First-principles data

Calculations on the (001) surface of ScGe in No. 62 (5.4-Å-thick slab) with PBEsol yield a computed band-gap energy of 0.00 eV. Calculations on a slab cut parallel to the (010) plane of WSrO4 (≈12-Å-thick layer, indices in the ordered crystal's lattice basis) with HSE06 yield a computed band-gap energy of 5.42 eV. Calculations on Sc2V2As3PO16 in Cm with HSE06 yield a computed band-gap energy of 3.32 eV. Calculations on the (001) surface of TaTiO4 in No. 13 (5.0-Å-thick slab) with HSE06 yield a computed band-gap energy of 0.72 eV. When bulk LaMg3 (Fm-3m) is measured, the band gap is 0 eV (a metal, no gap). Calculations on the (0001) surface of LaMg3 in No. 194 (7.9-Å-thick slab) with HSE06 yield a computed band-gap energy of 0.00 eV. With r2SCAN+SOC, we obtain for Hf4Bi5Sb3 in Fmm2 a computed band-gap energy of 0.00 eV. With PBEsol+SOC, we obtain for the (010) surface of PrRuSi2 in P21/m (4.1 Å film) a computed band-gap energy of 0.00 eV. With HSE06, we obtain for the (100) surface of Zn2MgS2Se in No. 44 (7.8-Å-thick slab) a computed band-gap energy of 3.45 eV.